{"compound": "hydroxylated α-cristobalite SiO2(101) (single silanols, 4.9 OH/nm²)", "system": "band of the O-H stretch of weakly hydrogen-bonded OH bonded to Si (the higher in wavenumber of 2 such; 2 modes per cell) at the reacting site before the step O-H* + HfCp(NMe2)3 → O-Hf(NMe2)3* + CpH, 1.6 nm² cell", "method": "rev-vdW-DF2", "mean bond distance of the stretching bonds [Å]": 0.976}
{"compound": "clean Si(001)-(2×1) surface", "system": "band of the Ge-O stretch of OH bonded to Ge (one mode per cell) at the reacting site after the step H2O(g) → OH* + H* (at neighbouring atoms of two dimers in one row (bare Ge and bare Ge)), 2.4 nm² cell", "method": "r2SCAN+rVV10", "remark": "the product may have lower forms", "mean bond distance of the stretching bonds [Å]": 1.807, "Cartesian harmonic force constant k coupling the two atoms along their bond [eV/Å²]": 18.4}
{"compound": "amorphous InGaZnO4 with a surface OH density of 6.9 nm⁻²", "system": "band of the O-H stretch of OH bonded to Ga and Hf (one mode per cell) at the reacting site after the step O-H* + HfCl4 → O-HfCl3* + HCl, 1.2 nm² cell", "method": "rev-vdW-DF2", "remark": "one small patch, and a learned potential made the glass; the product may have lower forms", "mean bond distance of the stretching bonds [Å]": 0.976}
{"compound": "hydroxylated α-Al2O3(0001) surface with 15.3 bridging OH groups per nm²", "system": "band of the O-H stretch of weakly hydrogen-bonded OH bonded to two Al (3 modes per cell) at the reacting site after the step O-H* + HfBr4 → O-HfBr3* + HBr, 1.4 nm² cell", "method": "rev-vdW-DF2", "remark": "the product may have lower forms", "mean bond distance of the stretching bonds [Å]": 0.977}